DFT results

- rearranged form of amorphous SiO2 with OH, after adsorbing 5.5 HCl per nm², removal of one surface atom as H2O(g), 1.45 nm² cell: r2SCAN+rVV10 (remark: not checked against measurements; a rebuilt layer, which a real surface needn't reach; an upper bound; one patch of a glass that a learned potential made) ΔE_rem (minimum over sites found, any ligands supplied by the surface) 0.89 eV
- a random bcc Mo0.75Ta0.25 alloy: r2SCAN average Bader atomic charge of Mo -0.16 e, average Bader atomic charge of Ta 0.47 e